Task: estimate the rVV10 result for CrPd8 (I4/mmm) (spins alternating (101) planes).
Answer: density of electronic states g(E) within roughly 0.4 eV on either side of the Fermi level 1.322 states/eV per atom and highest spin moment of any atom 2.572 Bohr magnetons

Task: estimate the HSE06 result for YbFe2Ge2 (I4/mmm) (NM calculation).
Answer: density of electronic states g(E) within roughly 0.4 eV on either side of the Fermi level 0.678 states/eV per atom and E − E_FM (reference started ferromagnetic) 1475 meV per Fe atom

Q: What does PBEsol give for Bi8O8Te3S (P4/mmm)?
A: The density of electronic states g(E) within roughly 0.4 eV on either side of the Fermi level is 0.043 states/eV per atom.

Q: What does LDA give for Y2Zn17 (R-3m) ((0001) in-plane biaxial strain of -1.2%)?
A: The density of electronic states g(E) within roughly 0.4 eV on either side of the Fermi level is 0.212 states/eV per atom, the energy relative to the unstrained structure is 3.945 meV/atom and the ⟨σ_∥⟩ (tension positive) is -3.754 GPa.

Q: What does OFR2 give for ZrTaSiSn (P3m1)?
A: The density of electronic states g(E) within roughly 0.4 eV on either side of the Fermi level is 0.498 states/eV per atom.

Task: estimate the optB88-vdW result for Ni2Cu4Al9 (P-3m1) (pressure: 15 GPa).
Answer: density of electronic states g(E) within roughly 0.4 eV on either side of the Fermi level 0.215 states/eV per atom

Q: What does PBEsol give for Fe2CoPd9 (P4/mmm) (+4.5% [001]/[100] shear strain)?
A: The density of electronic states g(E) within roughly 0.4 eV on either side of the Fermi level is 1.138 states/eV per atom, the spin polarization near the Fermi level is -53.15 %, the highest spin moment of any atom is 3.229 Bohr magnetons, the energy relative to the unstrained structure is 9.623 meV/atom and the shear stress is 4.949 GPa.

Task: estimate the r2SCAN result for NpSi2 (neptunium disilicide) (C2/c) ((001) in-plane biaxial strain of +3%).
Answer: density of electronic states g(E) within roughly 0.4 eV on either side of the Fermi level 0.713 states/eV per atom and highest spin moment of any atom 3.727 Bohr magnetons

Q: What does r2SCAN give for TaVAl6 (Cmmm) ((010) in-plane biaxial strain of +1%)?
A: The density of electronic states g(E) within roughly 0.4 eV on either side of the Fermi level is 0.203 states/eV per atom, the energy relative to the unstrained structure is 3.213 meV/atom and the ⟨σ_∥⟩ (tension positive) is 3.418 GPa.

Q: What does LDA give for Mo2WIn3O12 (C2/m)?
A: The density of electronic states g(E) within roughly 0.4 eV on either side of the Fermi level is 0.401 states/eV per atom, the spin polarization near the Fermi level is 10.91 % and the highest spin moment of any atom is 0.746 Bohr magnetons.

Task: estimate the HSE06 result for In4Pd6SnPb (C2/m) (+1% biaxial strain parallel to (100), zero out-of-plane strain).
Answer: density of electronic states g(E) within roughly 0.4 eV on either side of the Fermi level 0.253 states/eV per atom

Task: estimate the PBEsol result for TiMnV4Mo2 (Pmmn) ((001) in-plane biaxial strain of -0.8%).
Answer: density of electronic states g(E) within roughly 0.4 eV on either side of the Fermi level 1.071 states/eV per atom, energy relative to the unstrained structure 1.595 meV/atom and ⟨σ_∥⟩ (tension positive) -2.140 GPa

Task: estimate the PBEsol result for SnGePb4 (P3m1).
Answer: density of electronic states g(E) within roughly 0.4 eV on either side of the Fermi level 0.304 states/eV per atom

Q: What does PBEsol give for Pb2Ge3HgTe6 (C2/m) (fixed Pb2Sn3HgTe6 cell)?
A: The density of electronic states g(E) within roughly 0.4 eV on either side of the Fermi level is 0.364 states/eV per atom.

Q: What does r2SCAN give for In2Al4N3P3 (P3m1) (fixed In2Al4N3As3 cell)?
A: The density of electronic states g(E) within roughly 0.4 eV on either side of the Fermi level is 0.044 states/eV per atom.

Q: What does r2SCAN+D3(BJ) give for Zr2SnTiTe8 (C2/m) ((001) in-plane biaxial strain of -1.5%)?
A: The density of electronic states g(E) within roughly 0.4 eV on either side of the Fermi level is 0.359 states/eV per atom, the energy relative to the unstrained structure is 3.076 meV/atom and the ⟨σ_∥⟩ (tension positive) is -1.037 GPa.

Q: What does LDA give for MgO10 (P4/mmm)?
A: The density of electronic states g(E) within roughly 0.4 eV on either side of the Fermi level is 0.711 states/eV per atom.

Q: What does r2SCAN+D3(BJ) give for HfZrVTe6 (Cm) (FM)?
A: The density of electronic states g(E) within roughly 0.4 eV on either side of the Fermi level is 0.429 states/eV per atom, the spin polarization near the Fermi level is 50.73 % and the highest spin moment of any atom is 1.943 Bohr magnetons.

Q: What does PBEsol give for Au9AgIn2 (P4/mmm)?
A: The density of electronic states g(E) within roughly 0.4 eV on either side of the Fermi level is 0.322 states/eV per atom.

Task: estimate the PBEsol result for Pt2Al (Pnma) ((100) in-plane biaxial strain of +0.5%).
Answer: density of electronic states g(E) within roughly 0.4 eV on either side of the Fermi level 0.372 states/eV per atom, energy relative to the unstrained structure 0.777 meV/atom and ⟨σ_∥⟩ (tension positive) 1.802 GPa

Task: estimate the r2SCAN result for V6AlSn (R-3).
Answer: density of electronic states g(E) within roughly 0.4 eV on either side of the Fermi level 1.365 states/eV per atom

Task: estimate the BEEF-vdW result for TiGe3S4Se4 (P3m1) (pressure: 1 GPa).
Answer: density of electronic states g(E) within roughly 0.4 eV on either side of the Fermi level 0.257 states/eV per atom

Task: estimate the r2SCAN result for Mo3AlC2 MAX phase (fixed Mo3GaC2 cell).
Answer: density of electronic states g(E) within roughly 0.4 eV on either side of the Fermi level 0.689 states/eV per atom, modulus of rigidity (Hill average) 113.1 GPa, Hill-averaged Young's modulus 292.1 GPa, elastic stiffness c11 366.9 GPa, elastic stiffness c12 160.5 GPa and elastic stiffness c13 165.6 GPa

Q: What does PBEsol give for SrCu4Sn2 (I4/mcm) (-1.2% biaxial strain in the (001) plane)?
A: The density of electronic states g(E) within roughly 0.4 eV on either side of the Fermi level is 0.276 states/eV per atom, the energy relative to the unstrained structure is 2.082 meV/atom and the ⟨σ_∥⟩ (tension positive) is -1.844 GPa.